First-principles data

r2SCAN+rVV10 predicts that Ba2TeF2 in I4/mmm, no. 139 has an atomic volume of 26.4 Å3/atom.
r2SCAN+U+rVV10 gives TiGeO3 in R-3, no. 148 a calculated direct band gap of 1.66 eV.
HSE06 (on a learned potential's structures, which DFT didn't relax again where its forces were small, with any size correction from that potential's own relaxations, and in HSE06's lattice) predicts that BaTa2O6 in P-31m has a HSE06-calculated migration energy E_m of Cu_i along the easiest route of 0.268 eV.
HSE06 predicts that Pb2MgTeO6 in Fm-3m, no. 225 has a HSE06 Fermi surface complexity factor for electrons of 3.1, a HSE06 electron effective mass along the lightest direction of 0.36 mₑ, a m_e* (HSE06, heaviest direction) of 0.36 mₑ, a smallest HSE06 direct gap between the first and second conduction bands near the band edge of 1.11 eV, an assured n-type complexity factor calculated with the HSE06 hybrid functional of 3.1 and an assured electron DOS mass m_de calculated with the HSE06 hybrid functional of 0.78 mₑ.
r2SCAN+rVV10 predicts that CuHg2GaSe4(101) surface in I-42m, no. 121 has a γ_surf of 0.41 J/m².
an estimate of Ce³⁺'s light (r2SCAN+U ΔSCF and a learned potential's force constants, scaled to measurement) gives GdB2O4(OH) in P21/c, no. 14 an estimated Ce³⁺ 5d→4f emission energy of 3.32 eV.
r2SCAN gives TiTa2Mo(110) surface in F-43m, no. 216 (slab: large) an energy of fluorine adsorption with the regularized-restored SCAN (r²SCAN) functional of -2.297 eV.
r2SCAN gives Ti3VMo(12-3) surface in P21/m, no. 11 a γ_surf of 2.31 J/m².
the study of doping limits (r2SCAN, against HSE06's band edges) gives Ca11Si9As16 in P1, no. 1 an n-type pinning energy below the CBM of 1.792 eV and an E_F − E_V at the p-type doping limit of 0.45 eV.
r2SCAN gives Ti5Si3C in P63/mcm, no. 193 a magnetic moment of 0.00 Bohr magnetons per atom.
r2SCAN gives In2SbSe in I41/amd, no. 141 a magnetic moment of 0.00 Bohr magnetons per atom.
r2SCAN+rVV10 predicts that Mg3PdCu in Cmcm, no. 63 has a formation energy per atom of -0.31 eV atom⁻¹.